At the DFT (r2SCAN) level, a Ga atom (bonded to 4 O; 3.57 Å from the defect) at an O vacancy (charge +2; the missing O was bonded to 3 In; nearest metals In at 2.5 Å, In at 2.6 Å, In at 2.9 Å, Ga at 3.1 Å and In at 3.2 Å) in indium gallium oxide (amorphous, 3 In per 1 Ga) (remark: not checked against measurements; a learned potential made the glass; includes a lasting rearrangement of the glass; without the cell's charged background, about 0.2 eV higher per unit of positive charge; with the core hole its sign may differ) shows an initial-state Ga 1s binding-energy shift (relative to its element's mean in the defect-free film) of -0.08 eV and an initial-state Ga 1s binding-energy shift (relative to the same atom without the defect) of 0.09 eV. At the RPBE on rescaled PBEsol geometries level, the solute Ag on the (111) surface of cobalt metal (space group Fm-3m, no. 225) ((332) vicinal, no reconstruction, step B (close-packed, triangular microfacet), 11.3 Å terraces, 1 Ag/7.3 Å of step, vs. first-layer Ag_Co at mid-terrace) (remark: not checked against measurements) shows a site energy (in place of a step-edge Co atom) of -0.54 eV, a site energy (in place of a top-layer Co atom at the step's foot) of 0.80 eV, a site energy (attached to the step as an adatom, with the extra Co atom at the bulk's energy) of -0.60 eV and a site energy (as an adatom on the terrace, with the extra Co atom at the bulk's energy) of -0.32 eV. At the binary-encounter-Bethe (BEB) theory on Hartree-Fock orbitals with an ωB97M-V threshold level, gaseous RuH2(CO)2 (name: dicarbonyldihydridoruthenium) (remark: not checked against measurements) shows a total electron-impact ionization cross section at 10 eV of 0.331 Å², a total electron-impact ionization cross section at 12 eV of 0.924 Å², a total electron-impact ionization cross section at 15 eV of 2.28 Å² and a total electron-impact ionization cross section at 20 eV of 4.49 Å². According to HSE06 ΔSCF on r²SCAN+rVV10 geometries, a C atom (bonded to N and 3 C; one of 2 alike) of intact adsorbed SiH2(NHtBu)2 on bare (-111) surface of monoclinic ZrO2 (surface concentration Γ = 0.75 nm⁻²) (remark: not checked against measurements) has a core-level C 1s binding-energy shift (relative to C bonded to N and 3 C in gaseous SiH2(NHtBu)2) of -0.34 eV. According to RPBE ΔSCF on r²SCAN+rVV10 geometries, an O atom (in CO; bonded to C; one of 2 alike) of reacted Cr(CO)6 (split into C4CrO4 (on Ir), CO2 (with O from the slab, with no bond to the surface) and CO (on Ir)) on p(2×2)-O/Ir(111) (0.25 ML, fcc hollow) (surface concentration Γ = 0.98 nm⁻²) (remark: not checked against measurements; other products may be lower) has a core-level O 1s binding-energy shift (relative to O bonded to C in gaseous Cr(CO)6, after adding the adsorbate-free surface's work function) of -2.36 eV. According to harmonic transition-state theory on optB88-vdW//rev-vdW-DF2, the reaction Hf(N(CH3)2)3(NH2)(Cp)* → Hf(N(CH3)2)3(Cp)* + NH2* on Hf/N-terminated HfN(100) (remark: the same calculation in rev-vdW-DF2 missed its lab check on barriers; only an estimate, as no saddle converged) has a log10 of the forward rate constant in s⁻¹ (200 °C) of 3.6, a log10 of the forward rate constant in s⁻¹ (300 °C) of 5.2, a log10 of the forward rate constant in s⁻¹ (400 °C) of 6.4 and a log10 of the backward rate constant in s⁻¹ (300 °C, per site at unit coverages) of 10.4. According to HSE06 on r²SCAN+rVV10 geometries, layered hexagonal AlN alloyed with Ca and Ti (16.7% and 16.7% of the cation sublattice, respectively), flat layers imposed (wz (0001) in-plane lattice, ε_∥ = +1%, 1 SQS, Al32Ca8Ti8N48) (remark: this method missed its lab check) has a computed band gap (counting any defect levels) of 1.50 eV. At the LAK on r²SCAN geometries level, In-site-doped In2O3 (Ia-3) with [Pb]/([Pb] + [In]) = 1.56% (4.8×10²⁰ cm⁻³) (uncharged dopants in a regular array, each next to 6 oxygen atoms, r2SCAN lattice as before doping, point symmetry 2 at the dopant, SOC ignored) (remark: the same calculation in HSE06 missed its lab check; another form is close in energy, and other methods may prefer it) shows a computed change in the band gap (undoped host with as many electrons in jellium) of -0.002 eV, a rise of the absorption edge (undoped host with as many electrons in jellium) of 0.820 eV, an optical effective mass (undoped host with as many electrons in jellium) of 0.334 m_e and a unscreened plasma energy (undoped host with as many electrons in jellium) of 1.40 eV. At the rev-vdW-DF2 level, (CH3)3CNH2 on Ru(0001) with 7.9 preadsorbed CO per nm² (simulation cell of 1.02 nm² in the surface plane) shows a net Bader charge on the adsorbate of 0.30 e, a work function change on adsorption of -0.78 eV and a highest harmonic wavenumber of the adsorbate of 3305 cm-1. According to ωB97M-V/SMD//B3LYP-D4, aqueous H2O2 oxidation, with HCl participating, of the Ge–Si bond in a cluster mimicking SiGe (GeH(OH)2-SiH3) (3 extra explicit H2O, preassociated etchant at 1 mol/L, multistep oxidation) (remark: this method missed its lab check) has a Gibbs energy of the reactant complex relative to the separated reactants (25 °C) of 10.3 kJ/mol, a Gibbs energy of the first intermediate relative to the separated reactants (with the bond whole, 25 °C) of 46.8 kJ/mol, a Gibbs energy of the second intermediate relative to the separated reactants (with the bond broken and nothing in its place, 25 °C) of 29.5 kJ/mol, a Gibbs energy of the third transition state relative to the separated reactants (3 H transfers, 25 °C) of 42.2 kJ/mol, a Gibbs energy of the third intermediate relative to the separated reactants (with the bond broken and nothing in its place, 25 °C) of -9.0 kJ/mol and a Gibbs energy of the fourth transition state relative to the separated reactants (Ge-O forms, O-O breaks and 2 H transfers, 25 °C) of 49.9 kJ/mol. At the ωB97M-V with measured sublimation enthalpies and rev-vdW-DF2's formation energy of the solid level, the reaction 1/2 [ScI3]2(g) + 4 SiCl4(g) + 7/2 H2(g) → ScSi(s) + 3 SiCl3I(g) + 7 HCl(g) (remark: this method missed its lab check) shows a reaction enthalpy at 298 K of 6.58 eV. At the optB88-vdW//rev-vdW-DF2 level, the reaction RuH2(PF3)4(g) + 3/2 [Al(CH3)2Cl]2(g) + 1/2 H2(g) → RuAl(s) + 2 Al(CH3)3(g) + 4 PF3(g) + 3 HCl(g) (remark: this method missed its lab check, putting depositions too far uphill) shows a reaction free energy with each gas at 1 bar (400 °C) of -0.08 eV.